DFT results

HSE predicts that Cr on Ga's site in zinc-blende GaP in F-43m (remark: this method missed its lab check on levels) has a zero-phonon line for electron capture in charge state 0 of 1.26 eV, a Franck–Condon relaxation energy on electron trapping by the 0 charge state of 0.18 eV, an average phonon energy ⟨ħω⟩ for electron trapping at a defect of charge 0 of 32 meV, a lower bound on the HR factor for electron capture at charge 0 of 5.8, a classical nonradiative multiphonon (NMP) barrier for electron capture in charge state 0 of 1.56 eV and a free-to-bound emission peak (radiative electron capture, initial q = 0) of 1.08 eV.
HSE06 + Boltzmann transport with a constant mean free path gives Li2La2Ge3 in Cmcm (r2SCAN structure, axes a < c < b) (remark: not checked against measurements) a transverse orbital magnetoresistance Δρ/ρ at Bλ = 100 T nm (averaged over three axes) of 11 %, a transverse orbital magnetoresistance Δρ/ρ at Bλ = 1000 T nm (averaged over three axes) of 270 %, an orbital Δρ/ρ (B ∥ I, three-axis average, Bℓ = 100 T nm) of 4.8 % and an orbital Δρ/ρ (B ∥ I, three-axis average, Bℓ = 1000 T nm) of 45 %.
r²SCAN predicts that Cu_Mo in tetragonal MoSi2 in #139 has a q_Bader(Cu) of 0.01 e, an atomic magnetic moment of copper of 0.0 μ_B, a relaxation volume ΔV_rel of 0.2 Å3, a nearest Cu–Si separation of 2.61 Å and a nearest Cu–Mo separation of 3.20 Å.
DD-PBE0 on HSE06 geometries gives Vac_Y in bixbyite Y2O3 (charge +2, spin 3/2, on the Y site with 6 O at a mean 2.28 Å, about C2 symmetry, nucleus: Y with 6 O at 2.22 to 2.32 Å, 2.29 Å from the atom with the most spin, mean of 2 alike) (remark: the state is in doubt; the ground state is unsure) an atomic spin population (Voronoi partitioning) of -0.008 electrons.
PBEsol ΔSCF on r2SCAN geometries gives C on N's site next to Ge on Al's site in wurtzite AlN in P63mc (charge 0, atom: C with 1 Ge at 1.85 Å and 3 Al at 1.92 to 1.94 Å, part of the defect) (remark: such values missed their lab check) a C 1s core-level binding energy shift relative to substitutional C on the N site in charge state -1 of 1.42 eV.
scalar-relativistic PBE0 gives an isolated pair of neutral Ag and Ta atoms (lowest electronic state found, classical scattering by the repulsive part of the potential, by centre-of-mass energy) (remark: not checked against measurements) a σ_MT(E = 100 eV) of 5.06 Å², a σ_MT(E = 300 eV) of 3.34 Å², a σ_MT(E = 1000 eV) of 1.97 Å² and a σ_MT(E = 3000 eV) of 1.12 Å².
HSE06-D3//r2SCAN+rVV10 predicts that TiF4 adsorbed on the hydroxylated anatase TiO2 (001) surface (4.7 terminal OH nm⁻²) (molecular adsorption, coverage 0.78 nm⁻²) (remark: not checked against measurements; partly dissociated, with a bond stretched by over 18%; the real surface's reconstruction is left out) has an E_slab+ads − E_slab − E_ads,free of -1.30 eV.
PBEsol on HSE06 geometries predicts that a Vac_Zn-In_Zn pair in wurtzite ZnO (charge 0, spin 1/2, about C1 symmetry, nucleus: In with 4 O at 1.98 to 2.16 Å, part of the defect, 4.56 Å from the atom with the most spin) (remark: the isotropic part lacks core polarization) has an isotropic part of the ¹¹⁵In hyperfine interaction of -6.13 MHz and an axial hyperfine parameter b for indium-115 (with A∥ = a + 2b) of -0.02 MHz.
PBEsol + Kubo-Greenwood gives vacancies created by randomly removing N atoms in cubic TaN in #225 (concentration 24% on the nitrogen sublattice, 12.0 per 100 sites overall, frozen ions, orientationally averaged) (remark: not checked against measurements; the perfect host distorts too; part may come from the host's own distortion) an electrical resistivity in the T → 0 limit of 144 uOhm cm and a ρ_res/c (c = defect concentration) of 12 μΩ cm per % of sites.
harmonic transition-state theory on RPBE//rev-vdW-DF2 predicts that the reaction SiH2I* → SiH2* + I* on Si-terminated C54-TiSi2(111) has a log10 of the forward rate constant in s⁻¹ at 200 °C of 11.9, a log10 of the forward rate constant in s⁻¹ at 300 °C of 11.9, a log10 of the forward rate constant in s⁻¹ at 400 °C of 12.0 and a log10 of the reverse reaction rate per site in s⁻¹ at unit coverages and 300 °C of 10.7.
PBEsol + Kubo-Greenwood gives a-Rh2Si (quenched from the liquid, stationary atoms) (remark: the same calculation in r2SCAN missed its lab check on glasses; a learned potential made the glass) a resistivity at 0 K of 142 uOhm cm.
LAK on r2SCAN geometries predicts that an O atom (of a hydroxyl; neighbours In at 2.12 Å (which has 6 O), In at 2.20 Å (5 O), Zn at 2.27 Å (5 O); H at 0.987 Å; 0.99 Å from the defect) at interstitial H (charge -1; as a hydroxyl; nearest metals Zn at 2.6 Å, In at 2.7 Å, In at 2.7 Å, In at 2.8 Å and Zn at 3.0 Å) in amorphous oxide with a metal composition of In:Ga:Zn = 2:1:2 (remark: such values missed their lab check; a learned potential made the glass; metals trap two of the electrons, and in HSE06 such forms are almost never as stable as charge +1; includes a lasting rearrangement of the glass) has a ¹⁷O NMR quadrupolar coupling parameter C_Q of -5.64 MHz and an EFG asymmetry parameter η of 0.60.
r2SCAN on r2SCAN+rVV10 geometries predicts that a surface Ti atom (bonded to 5 N, and to F of the adsorbate; 0.1 Å above the adsorbate-free surface's top heavy atom; one of 4 alike) beside reacted SF6 (split into F2S (with no bond to the surface) and 4 × F (on Ti)) on bare TiN(100) (coverage 0.86 per nm²) (remark: other products may be lower) has a Bader atomic charge q(Ti) in the electronic ground state of 2.05 e and a Bader charge on core-ionised Ti, counting the hole's positive charge of 1.69 e.
r2SCAN+rVV10 predicts that layered hexagonal (held flat) GaN with Mg on 4.17% of the cation sites and Ti on 4.17% of the cation sites (stress-free, one quasi-random Ga44Mg2Ti2N48 cell) has an effective number of nearest neighbors of Ga of 3.6, an average first-shell bond length of Ga of 1.945 Å, an effective number of nearest neighbors of Mg of 4.1, an average first-shell bond length of Mg of 2.066 Å, an effective number of nearest neighbors of Ti of 4.1 and an average first-shell bond length of Ti of 1.963 Å.
CCSD(T)//ωB97X-D3(BJ) gives SiCl3⁻ production from Si2Cl6 by gas-phase dissociative attachment (neutral fragment SiCl3) (remark: not checked against measurements) a thermodynamic threshold (T = 0 K) of 0.45 eV.
GGA-PBEsol predicts that a freestanding [2-1-10]-oriented nanowire, 0.98 nm in diameter, of hexagonal Co in #194 (18-atom repeat unit) (remark: a lower magnetic state may have been missed) has a max. site magnetic moment of 1.78 μ_B, a minimum local magnetic moment (negative if antiparallel to the largest) of 1.50 μ_B and a signed sum of atomic magnetic moments in the 18-atom cell of 30.35 μ_B.
r2SCAN+rVV10 gives the reaction Hf(NMe2)4 → C8H23HfN4* + H* (by C-H scission; Hf(NMe2)4 = tetrakis(dimethylamido)hafnium) on clean ruthenium (0001) surface (1.01 nm² supercell) (remark: crowded by its periodic images) a Bader charge of the reacting Ru atom at the transition state of 0.04 e, a Bader charge of the reacting C atom at the transition state of 0.22 e and a Bader charge of the reacting H atom at the transition state of -0.04 e.
r2SCAN-D4//ωB97X-D3(BJ) predicts that the gas-phase dissociative electron attachment e⁻ + SeCl(OMe) → SeCl⁻ + OCH3 (remark: not checked against measurements) has a thermodynamic threshold (T = 0 K) of -0.16 eV.
r²SCAN predicts that monoclinic HfO2 in #14 (laterally constrained uniaxial deformation normal to (100), baddeleyite structure, a < b < c, monoclinic angle β = 100°) (remark: not checked against measurements; in r2SCAN an instability sets in before the peak; the crystal gives way abruptly) has an ideal strength under uniaxial strain (first maximum of the true stress) of 35.1 GPa and an engineering tensile strain at peak stress of 12.4 %.
optB86b-vdW on r2SCAN geometries predicts that Ni_Co in cubic CoSi2 in #225 (remark: not checked against measurements) has a solution energy of Ni relative to bulk Ni and bulk Co of 0.01 eV.
r²SCAN gives Na_In in c-In2O3 (In position of site symmetry C2, charge state 0) a distance between Na and its 2 nearest O neighbours of 2.23 Å, a Na–O bond-stretching stiffness for each of the 2 O atoms closest to Na of 2.7 eV/Å², a sodium–oxygen separation for the 3rd to 4th closest neighbouring oxygen atoms of 2.25 Å, a Na–O stretching force constant for the 3rd to 4th nearest O atoms of 2.4 eV/Å², an interatomic distance r between Na and its 5th–6th closest O atoms of 2.31 Å and a k_stretch(Na–O) for the 5th–6th nearest O of 1.6 eV/Å².
LAK on r2SCAN geometries predicts that an O atom (bonded to 1 In and 3 Zn at 1.98 to 2.17 Å) in amorphous oxide with a metal composition of In:Ga:Zn = 5:1:6 (quenched sample no. 2, free of defects) (remark: such values missed their lab check; a learned potential made the glass) has a ¹⁷O NMR quadrupolar coupling parameter C_Q of -4.82 MHz.
rev-vdW-DF2 predicts that HCl adsorbed on Al/Rh-terminated RhAl(110) (remark: this method missed its lab check; some starts fell apart, so it may be short-lived) has a chemisorption or physisorption energy (negative if bound) of -0.25 eV.
PBEsol + SOC + Landauer transport gives the Σ5 (001) twist grain boundary in fcc Ir (remark: the same calculation in r2SCAN missed its lab check) an areal resistance of 0.612 fΩ m², an average reflection probability R of 54.0 % and a Landauer conductance per unit cross-sectional area of 0.8836 ×10¹⁵ S/m².